Computed values

Formula; Case; Method; Remark; ΔE_TS relative to a lone neutral passivated DB and H2 gas [eV]
Ge dangling bond with two Ge and one O back bonds near the Ge(001)/Al2O3 interface; 0.3 Å into the Ge from interface 2, the lower (001) face of Ge against Al2O3, total charge 0, reaction: Ge-H + H′2 → Ge-H′ + HH′; r²SCAN+rVV10; "one path at one site in one model; more than one step, with one saddle converged; not checked against measurements"; 1.85